Simulation summary

Calculations on electrons as charge carriers in 3R β-copper thiocyanate with HSE06 + spin-orbit coupling yield a thermopower S with 1e+18 carriers/cm³ at room temperature of -700 uV/K, a thermopower S with 1e+19 carriers/cm³ at room temperature of -502 uV/K, a thermopower S with 1e+20 carriers/cm³ at room temperature of -305 uV/K and a thermopower S with 1e+21 carriers/cm³ at room temperature of -122 uV/K. With r2SCAN + spin-orbit coupling, we obtain for electrons as charge carriers in orthorhombic YPdAs (Pnma, no. 62) (remark: The undoped crystal's own electrons and holes change the coefficient by 10 μV/K or more up to 10¹⁹ per cm³ at 300 K, up to 10²⁰ at 600 K and up to 10²⁰ at 900 K, and the second set's often at heavier doping and lower temperature too. Those values hang on the gap, and on giving electrons and holes the same relaxation time. r2SCAN can close a real gap. HSE06 gives these bands a gap of 0.02 eV) a thermopower S with 1e+18 carriers/cm³ at room temperature of -1 uV/K, a thermopower S with 1e+19 carriers/cm³ at room temperature of -72 uV/K, a thermopower S with 1e+20 carriers/cm³ at room temperature of -128 uV/K and a thermopower S with 1e+21 carriers/cm³ at room temperature of -49 uV/K. Calculations on holes in the valence band of rhombohedral MgCdTeSe (R3m, no. 160) with HSE06 + spin-orbit coupling yield a thermopower S with 1e+18 carriers/cm³ at room temperature of 431 uV/K, a thermopower S with 1e+19 carriers/cm³ at room temperature of 241 uV/K, a thermopower S with 1e+20 carriers/cm³ at room temperature of 87 uV/K and a thermopower S with 1e+21 carriers/cm³ at room temperature of 20 uV/K. With r2SCAN + spin-orbit coupling, we obtain for electrons in ScNbS4 (C2/m) (remark: The undoped crystal's own electrons and holes change the coefficient by 10 μV/K or more up to 10¹⁹ per cm³ at 300 K, up to 10²⁰ at 600 K and up to 10²⁰ at 900 K, and the second set's often at heavier doping and lower temperature too. Those values hang on the gap, and on giving electrons and holes the same relaxation time. r2SCAN usually makes a gap too narrow. HSE06 gives these bands a gap of 0.32 eV) a thermopower S with 1e+18 carriers/cm³ at room temperature of -28 uV/K, a thermopower S with 1e+19 carriers/cm³ at room temperature of -61 uV/K, a thermopower S with 1e+20 carriers/cm³ at room temperature of -118 uV/K and a thermopower S with 1e+21 carriers/cm³ at room temperature of -41 uV/K.